Computed values

With r²SCAN, we obtain for CePd6Bi [P4/mmm] a Ce 5d orbital occupancy per atom of 2.4, an E$_{F}$-referenced center of mass of the occupied Ce 5d partial DOS of -3.52 eV, a Ce 4f orbital occupancy per atom of 1.0, an E$_{F}$-referenced center of mass of the occupied Ce 4f partial DOS of -1.80 eV, a Pd 4d orbital occupancy per atom of 9.3 and an E$_{F}$-referenced center of mass of the occupied Pd 4d partial DOS of -3.13 eV.